Simulation summary

## AgMgBeAlSe4 in I-4
HSE06 with spin-orbit coupling where it matters, at 300 K results
hole density-of-states effective mass (HSE06): 1.41 mₑ

## Rb2OsO5 in Pnma
r2SCAN results
density: 5.01 g/cm³
energy relative to the most stable decomposition products: 10 meV per atom
cohesive energy E_c: 4.46 eV per atom